formula & system & functional & remark & result \\
\hline
NH adsorbed on the η2-phase CuAl (001) surface, Al/Cu-terminated, in the b < c < a cell setting & surface cell area 1.23 nm² & rev-vdW-DF2 & the surface itself rearranges; may be far too high, as forms that rebuild the surface were set aside & Φ(θ = 10.6 nm⁻²) 3.07 eV; mean Bader charge per adsorbate at 10.6 per nm² -1.50 e \\
acetylacetonate (acac) overlayer on the Al-terminated Ni₂Al₃(10-11) surface & 1.21 nm² cell, acac: acetylacetonate & rev-vdW-DF2 & the surface itself rearranges; a forced packing, past saturation & Φ(θ = 5.0 nm⁻²) 2.97 eV; mean Bader charge per adsorbate at 5.0 per nm² -1.69 e \\